DFT results

crystal & symmetry & case & observed & method & remark & result \\
\hline
Hf4ZrC2N3 & C2/m & - & - & HSE12 & - & calculated band gap 0.00 eV \\
Nb5W4Al & P4/mmm & neutral Nb vacancy (next to 4 Al, 6 Nb and 4 W), 40-atom cell & - & optPBE-vdW & - & density of states within about 0.4 eV of the Fermi level 0.706 states/eV per atom \\
In4GaP2As3 & P1 & Ga(P)^{×} (next to 2 Ga and 2 In), supercell size: 30 atoms & - & DFT-LDA & - & calculated gap between filled and empty levels 0.000 eV \\
Zr3NiCu2Al3 & P31m & Cu(i)^{×}, 27-atom cell, μ_i = μ_i(pure element) & - & r2SCAN meta-GGA & - & defect formation energy 2.74 eV \\
Ti3VO8 & C222 & - & - & HSE06 hybrid DFT & doubtful: it includes the strain energy of another functional's geometry & energy of mixing from TiO2 and VO2 in the I41/amd structure 4.082 meV/atom \\
TlHfS2F & P2_1/m & (010) facet, 7.3 Å slab & - & DFT (PBEsol) & - & surface energy 0.45 J/m² \\
Hf6ZrC3N4 & C2/m & V(N)^{×} (next to 3 Hf and 3 Zr), supercell size: 42 atoms & - & r2SCAN meta-GGA & - & mean outward shift of the defect site's first shell of neighbours 0.055 Å; largest shift of a host atom 0.074 Å \\
Ga5N4P & R3m & neutral Ga interstitial, 30-atom cell, from the pure elements & - & HSE06 hybrid DFT & doubtful: it includes the strain energy of another functional's geometry & defect formation energy 4.68 eV \\
SrCo2Ga2 & P4/nmm & - & - & HISS & - & density of states within about 0.2 eV of the Fermi level 0.456 states/eV per atom \\
BaPdGa & P213 & (001) surface, 10.2 Å film & - & r2SCAN meta-GGA & - & mean distance to the nearest neighbour 2.668 Å; distance between the film's outermost nuclei 8.698 Å; shortest distance between two atoms 2.402 Å \\
trirutile-type MgBi2O6 & - & Ag(Bi), 1/8 substitution & undoped MgBi2O6 (P42/mnm): optical gap 1.8 eV (diffuse reflectance) & HISS & - & calculated widest gap near the Fermi level 2.007 eV; calculated gap between filled and empty levels 2.007 eV \\
Sr3AsBi & Pmmn & (100) surface, 9.6 Å film & - & DFT (PBEsol) & - & calculated smallest direct gap 0.476 eV \\
CaY2Te3 & P-3m1 & - & - & SevenNet-0 (machine-learned potential) & without LO-TO splitting & top optical phonon 149 cm⁻¹ \\
Hf3Ge2 & P4/mbm & - & - & N12-SX & - & density of states within about 0.4 eV of the Fermi level 0.453 states/eV per atom \\
Sr2Pt4PdGa3 & P-4m2 & V(Pt)^{×} (site 3 of 3), 30-atom cell, μ_i = μ_i(pure element) & - & r2SCAN meta-GGA & - & defect formation energy 0.88 eV \\
InGa4NAs4 & R3m & (11-20) facet, 3.9 Å slab & - & r²SCAN+D3(BJ) & - & calculated smallest direct gap 2.264 eV \\
Sc2V2O7 & C2/m & S(O) (2-fold site), dopant: S, 14.3% & - & DFT (PBEsol) & - & net spin moment of the cell 2 μB; largest spin moment on one atom 0.747 μB \\
ZrTeHI & R3m & - & - & r²SCAN+D3(BJ) & - & calculated band gap 1.49 eV \\
V5Ir4Pt & P4/mmm & (101) facet, 10.7 Å slab & - & DFT (PBEsol) & - & density of states within about 0.2 eV of the Fermi level 1.046 states/eV per atom \\
ScIn4N5 & Cm & Si(In) (site 4 of 4), 1/12 substitution & - & SCAN+rVV10 & doubtful: it includes the strain energy of another functional's geometry & substitution energy -2.15 eV \\
In5GaAlP7 & R3m & V(P)^{×} (site 7 of 7), supercell size: 42 atoms & - & r2SCAN meta-GGA & - & mean outward shift of the defect site's first shell of neighbours -0.296 Å; largest shift of a host atom 0.361 Å \\
HfVMn4 & F-43m & Y(Hf), 1/4 substitution & - & r2SCAN meta-GGA & doubtful & substitution energy 1.18 eV \\
HfNbWC3 & P3m1 & (11-20) facet, 6.3 Å slab & - & HSE06 hybrid DFT & - & calculated band gap 0.00 eV \\
A15 Nb3Ir & - & Sn(Ir), 1/8 substitution & - & r2SCAN meta-GGA & - & substitution energy 1.52 eV \\
AgAl & - & film with its surfaces parallel to the (100) planes, slab thickness ca. 9 Å, Miller indices {110} in the underlying cubic lattice, Sn substitution at the outermost Al positions & - & r2SCAN meta-GGA & - & work function 4.18 eV \\
Ca2PdCu4Ge3 & P-4m2 & neutral Ca vacancy, 30-atom cell & - & r2SCAN meta-GGA & - & density of states within about 0.4 eV of the Fermi level 0.406 states/eV per atom \\
BaTiNiAs2 & I-4m2 & Ni(Ti)^{×}, supercell size: 25 atoms & - & DFT (PBEsol) & doubtful: the moment doesn't fit the electron count, so bands are partly filled on this k-mesh & net spin moment of the cell 0.510 μB; largest spin moment on one atom 0.113 μB \\
Ir2CuO6 & P4_2/mnm & (100) facet, 4.5 Å slab & - & PBEsol+DMFT & - & largest lasting moment of a d shell in the paramagnet 0.442 μB; largest instantaneous moment of a d shell 0.949 μB; mass enhancement of the quasiparticles 1.466 \\
Ca3Mg4Sc & P4/mmm & (110) facet, 8.0 Å slab & - & r²SCAN+D3(BJ) & - & surface energy 0.85 J/m² \\
HfCo6Zn5 & - & (010) film, about 12 Å thick ({110} on the underlying cubic axes), with Li for the outermost Zn & - & DFT (PBEsol) & doubtful & net moment 0.33 μB per atom \\
TlTaSe3 & Pnma & (001) facet, 22.1 Å slab & - & AM05 & - & calculated smallest direct gap 0.520 eV \\
hexagonal Ni3In & - & Sn(In), 1/6 substitution & - & mBEEF & - & density of states within about 0.4 eV of the Fermi level 0.686 states/eV per atom; spin polarisation near the Fermi level -40.84 %; net spin moment of the cell 6.766 μB; largest spin moment on one atom 0.433 μB \\